At the harmonic transition-state theory on optB88-vdW//rev-vdW-DF2 level, N₂H₄* + I* → NH₂NH* + HI* on Mo(110) (5.3 I/nm² precoverage) (lateral cell area: 1.12 nm²) (remark: the same calculation in rev-vdW-DF2 missed its lab check on clean surfaces' barriers; the barrier may be too high, as the path starts above the reactants' lowest state) shows a log10 kb (s⁻¹ per site, unit coverages) at 300 °C of 5.4.
At the harmonic transition-state theory on rev-vdW-DF2 level, Si₂H₆* scission to SiH₃SiH₂* + H* over Ni-terminated δ-phase Ni₂Si (100) (lattice axes b < a < c) carrying 2.9 preadsorbed CH₂CHCH₂ per nm² (lateral cell area: 1.05 nm²) (remark: this method missed its lab check on clean surfaces' barriers; the layer rearranges into a higher form than its reference, and a lower one may exist; an adsorbate has partly split) shows a log10 kb (s⁻¹ per site, unit coverages) at 300 °C of 10.6.
At the harmonic transition-state theory on optB88-vdW//rev-vdW-DF2 level, the reaction Rh(C2H4)2(Cp)* → Rh(cyclo[CCHCHCHCH])(C2H4)2* + H* on Si-terminated MnP-type RhSi(011) (axes b < a < c) (remark: the same calculation in rev-vdW-DF2 missed its lab check on barriers; an adsorbate's ring lies on the surface, and has nearly left its metal) shows a log10 kb (s⁻¹ per site, unit coverages) at 300 °C of -1.1.
According to harmonic transition-state theory on rev-vdW-DF2, Si₂H₆_ad + Cl_ad → SiH₃SiH₂_ad + HCl_ad on TiSi(210) (Si-terminated, b < c < a) (remark: this method missed its lab check on barriers; only an estimate, as no saddle converged) has a log10 kb (s⁻¹ per site, unit coverages) at 300 °C of 10.4.
According to harmonic transition-state theory on RPBE//rev-vdW-DF2, the elementary step cyclo[CH(SiCl)CHCHCHCH]* → (Cp)* + SiCl* on Sc/Si-terminated (010) ScSi in the c < a < b axis convention (remark: a bond is so stretched that an adsorbate may be little more than its pieces; the path may rise further; only an estimate, as no saddle converged) has a log10 kb (s⁻¹ per site, unit coverages) at 300 °C of -9.7.
At the harmonic transition-state theory on rev-vdW-DF2 level, the reaction Al(Cp)* → Al* + (Cp)* on Al/Ru-terminated RuAl(110) (remark: this method missed its lab check on barriers) shows a log10 kb (s⁻¹ per site, unit coverages) at 300 °C of 7.7 and a log10 of the probability of reaction per surface impingement from the gas at 300 °C of 0.0.
According to harmonic transition-state theory on rev-vdW-DF2, the dissociation of adsorbed SiIN(CH₃)₂ into adsorbed SiN(CH₃)₂ and I on Mo/Si-terminated tetragonal MoSi₂(110) (remark: this method missed its lab check on barriers; the saddle has no imaginary mode on a rigid slab) has a log10 kb (s⁻¹ per site, unit coverages) at 300 °C of 12.4.
At the harmonic transition-state theory on r²SCAN+rVV10//rev-vdW-DF2 level, SiH₃Cl(ads) → SiH₂Cl(ads) + H(ads) on Me-amd-precovered (3.2 nm⁻²) Co/Si-terminated CoSi(100) (1.56 nm² cell, Me-amd: N,N'-dimethylacetamidinate) (remark: the same calculation in rev-vdW-DF2 missed its lab check on clean surfaces' barriers; the layer rearranges into a lower form than its reference; the layer has a lower arrangement that the search missed; the surface itself rearranges; the layer rearranges into a higher form than its reference, and a lower one may exist; the slab's lower magnetic state isn't used) shows a log10 kb (s⁻¹ per site, unit coverages) at 300 °C of 6.0.
At the harmonic transition-state theory on r²SCAN+rVV10//rev-vdW-DF2 level, the reaction Rh(cyclo[CH2CH2CHCHCH2CHCHCH])(Cp)* → Rh(Cp)* + cyclo[CH2CH2CHCHCH2CHCHCH]* on Rh(100) (remark: the same calculation in rev-vdW-DF2 missed its lab check on barriers; close to its periodic image, so may depend on the cell's size; DFT didn't follow the whole path; an earlier saddle may be higher) shows a log10 kb (s⁻¹ per site, unit coverages) at 300 °C of 4.1.
At the harmonic transition-state theory on optB88-vdW//rev-vdW-DF2 level, the reaction Zr(C2H5)CpCl2* + H* → ZrCpCl2* + C2H6* on Al-terminated D023-ZrAl3(110) (remark: the same calculation in rev-vdW-DF2 missed its lab check on barriers; the barrier may be far too high, as the path may not begin at the reactant's lowest pose; the path may not begin at the reactant's pose) shows a log10 kb (s⁻¹ per site, unit coverages) at 300 °C of -1.1.
At the harmonic transition-state theory on RPBE//rev-vdW-DF2 level, the reaction Ir(C2H4)2(Cp)* + O* → Ir(C2H4)2* + cyclo[CH(O)CHCHCHCH]* on Ir(100) (remark: a bond is so stretched that an adsorbate may be little more than its pieces; the path may rise further; only an estimate, as no saddle converged) shows a log10 kb (s⁻¹ per site, unit coverages) at 300 °C of -11.9.
According to harmonic transition-state theory on rev-vdW-DF2, the reaction Si3H8* → SiH3SiH2SiH2* + H* on Si-terminated CoSi2(111) precovered with 2.7 Me-amd per nm² (1.49 nm² cell, Me-amd: N,N'-dimethylacetamidinate) (remark: this method missed its lab check on clean surfaces' barriers; the layer rearranges into a lower form than its reference; the layer has a lower arrangement that the search missed) has a log10 kb (s⁻¹ per site, unit coverages) at 300 °C of -0.9.
According to harmonic transition-state theory on r²SCAN+rVV10//rev-vdW-DF2, SiH₃CH₃* → SiH₂CH₃* + H* on Si-terminated IrSi(011) (b < a < c) with 5.1 F nm⁻² preadsorbed (lateral cell area: 1.57 nm²) (remark: the same calculation in rev-vdW-DF2 missed its lab check on clean surfaces' barriers) has a log10 kb (s⁻¹ per site, unit coverages) at 300 °C of -4.1.
At the harmonic transition-state theory on rev-vdW-DF2 level, WOCl₄(ads) → WOCl₃(ads) + Cl(ads) on WSi₂(112) (tetragonal, Si termination, O precoverage 12.1 nm⁻²) (lateral cell area: 1.24 nm²) (remark: this method missed its lab check on clean surfaces' barriers; the surface itself rearranges; the layer rearranges into a higher form than its reference, and a lower one may exist; an adsorbed state may be short-lived; the barrier may be far too high, as the path may not begin at the reactant's lowest pose; may include a further rebuilding of the surface; a lower path, on which other bonds change too, may exist) shows a log10 kb (s⁻¹ per site, unit coverages) at 300 °C of 5.1.
At the harmonic transition-state theory on rev-vdW-DF2 level, the reaction Ru(C2H5)Cp(CO)2* + H* → RuCp(CO)2* + C2H6* on Ru(10-15) (remark: this method missed its lab check on barriers; an adsorbate's ring lies on the surface, and has nearly left its metal; a much lower path may exist) shows a log10 kb (s⁻¹ per site, unit coverages) at 300 °C of -20.5.
At the harmonic transition-state theory on rev-vdW-DF2 level, the elementary step Rh(C₂H₄)₂* → Rh(C₂H₄)* + C₂H₄* on RhAl(110) (Al/Rh termination) precovered with 5.9 AlCl per nm² (lateral cell area: 1.01 nm²) (remark: this method missed its lab check on clean surfaces' barriers; an adsorbed state may be short-lived; the barrier may be too high, as the path starts above the reactants' lowest state; the layer rearranges into a higher form than its reference, and a lower one may exist; the barrier may be too low, as DFT didn't follow the whole path) shows a log10 kb (s⁻¹ per site, unit coverages) at 300 °C of -17.3.
At the harmonic transition-state theory on RPBE//rev-vdW-DF2 level, dissociation of adsorbed C₂H₆ into 2 adsorbed CH₃ on Pt(111) shows a log10 kb (s⁻¹ per site, unit coverages) at 300 °C of -9.3 and a log10 of the probability of reaction per surface impingement from the gas at 300 °C of -26.9.
According to harmonic transition-state theory on RPBE//rev-vdW-DF2, the reaction SiH3CH3* → SiH2CH3* + H* on Si-terminated NbSi2(10-12) precovered with 3.9 N(CH3)2 per nm² (1.53 nm² cell) (remark: the surface itself rearranges; the layer rearranges into a higher form than its reference, and a lower one may exist) has a log10 kb (s⁻¹ per site, unit coverages) at 300 °C of 6.2.
At the harmonic transition-state theory on optB88-vdW//rev-vdW-DF2 level, the reaction AlI3* → AlI2* + I* on Al-terminated NiAl(100) (remark: the same calculation in rev-vdW-DF2 missed its lab check on barriers; an adsorbate has partly split; it probably has a faster way to split) shows a log10 kb (s⁻¹ per site, unit coverages) at 300 °C of 8.1.
At the harmonic transition-state theory on optB88-vdW//rev-vdW-DF2 level, the reaction Mo(NH2)(CO)5* → Mo(NH2)(CO)4* + CO* on Mo/N-terminated β-Mo2N(001) (remark: the same calculation in rev-vdW-DF2 missed its lab check on barriers; a ligand is bound by another atom than usual; only an estimate, as no saddle converged) shows a log10 kb (s⁻¹ per site, unit coverages) at 300 °C of -2.8.
According to harmonic transition-state theory on r²SCAN+rVV10//rev-vdW-DF2, the reaction Ti(CH3)2Cp2* → Ti(CH3)Cp2* + CH3* on Si/Ti-terminated Ti5Si3(0001) (remark: the same calculation in rev-vdW-DF2 missed its lab check on barriers; run without spin, with rev-vdW-DF2's change with spin added; the program warned about an electronic state; an adsorbate's ring lies on the surface, and has nearly left its metal) has a log10 kb (s⁻¹ per site, unit coverages) at 300 °C of -23.2.
According to harmonic transition-state theory on RPBE//rev-vdW-DF2, the elementary step SiHF₃* + * → SiHF₂* + F* on Mo₅Si₃(110) with Si termination has a log10 kb (s⁻¹ per site, unit coverages) at 300 °C of -2.0 and a log10 of the probability of reaction per surface impingement from the gas at 300 °C of -14.7.
According to harmonic transition-state theory on r²SCAN+rVV10//rev-vdW-DF2, CH₄* → CH₃* + H* on Al/Co-terminated CoAl(110) with 4.4 preadsorbed AlCl per nm² (lateral cell area: 0.91 nm²) (remark: the same calculation in rev-vdW-DF2 missed its lab check on clean surfaces' barriers; the slab's lower magnetic state isn't used) has a log10 kb (s⁻¹ per site, unit coverages) at 300 °C of 2.9 and a log10(reaction probability per collision from the gas) at 300 °C, site blocking by the layer ignored of -4.6.
According to harmonic transition-state theory on RPBE//rev-vdW-DF2, the reaction Si3H8* → SiH3SiH2* + SiH3* on Ni/Si-terminated NiSi(111) precovered with 1.7 CH2CHCH2 per nm² (1.16 nm² cell) (remark: getting through the layer probably has a higher barrier; the saddle is mainly another motion than the bond's breaking) has a log10 kb (s⁻¹ per site, unit coverages) at 300 °C of -5.5 and a log10(reaction probability per collision from the gas) at 300 °C, site blocking by the layer ignored of -14.9.
At the harmonic transition-state theory on optB88-vdW//rev-vdW-DF2 level, AlH(CH₃)₂* → Al(CH₃)₂* + H* on Ta-precovered, Al-terminated Al₃Ta(110) (17.9 Ta/nm²) (lateral cell area: 1.4 nm²) (remark: the same calculation in rev-vdW-DF2 missed its lab check on clean surfaces' barriers) shows a log10 kb (s⁻¹ per site, unit coverages) at 300 °C of 7.8 and a log10 of the probability of reaction per surface impingement from the gas at 300 °C of 0.0.
At the harmonic transition-state theory on rev-vdW-DF2 level, the reaction Ti(N(CH3)2)3(Cp)* → Ti(CH3NCH2)(N(CH3)2)2(Cp)* + H* on Si/Ti-terminated C54-TiSi2(131) (axes a < b < c) (remark: this method missed its lab check on barriers; a bond is so stretched that an adsorbate may be little more than its pieces; the barrier may be too low, as DFT didn't follow the whole path) shows a log10 kb (s⁻¹ per site, unit coverages) at 300 °C of 2.0.
According to harmonic transition-state theory on optB88-vdW//rev-vdW-DF2, the step SiH₄* + Br* → SiH₃* + HBr* on Si-terminated Mo₃Si(110) at a pre-existing Br coverage of 7.4 per nm² (lateral cell area: 1.35 nm²) (remark: the same calculation in rev-vdW-DF2 missed its lab check on clean surfaces' barriers; the layer rearranges into a higher form than its reference, and a lower one may exist; an adsorbed state may be short-lived; the barrier may be too high, as the path starts above the reactants' lowest state; only an estimate, as no saddle converged) has a log10 kb (s⁻¹ per site, unit coverages) at 300 °C of -14.0.
According to harmonic transition-state theory on RPBE//rev-vdW-DF2, the reaction Al(hfac)Cl2* → AlCl2* + hfac* on Al/Cu-terminated θ-CuAl2(101) (hfac: hexafluoroacetylacetonate) (remark: the surface itself rearranges; DFT didn't follow the whole path) has a log10 kb (s⁻¹ per site, unit coverages) at 300 °C of 10.0.
According to harmonic transition-state theory on r²SCAN+rVV10//rev-vdW-DF2, the reaction Hf(NH3)CpCl3* → Hf(NH3)CpCl2* + Cl* on Hf/N-terminated HfN(100) (remark: the same calculation in rev-vdW-DF2 missed its lab check on barriers) has a log10 kb (s⁻¹ per site, unit coverages) at 300 °C of 13.1.
At the harmonic transition-state theory on rev-vdW-DF2 level, the reaction W(C6H6)2* → W(cyclo[CCHCHCHCHCH])(C6H6)* + H* on W(110) (remark: this method missed its lab check on barriers; an adsorbate's ring lies on the surface, and has nearly left its metal) shows a log10 kb (s⁻¹ per site, unit coverages) at 300 °C of -32.0.
According to harmonic transition-state theory on RPBE//rev-vdW-DF2, the formation of Al(CH₃)₂* and H* from AlH(CH₃)₂* on the Al/Ir-terminated IrAl(110) slab at an initial coverage of 15.6 Ir* per nm² (lateral cell area: 1.02 nm²) (remark: an adsorbed state may be short-lived) has a log10 kb (s⁻¹ per site, unit coverages) at 300 °C of 8.9.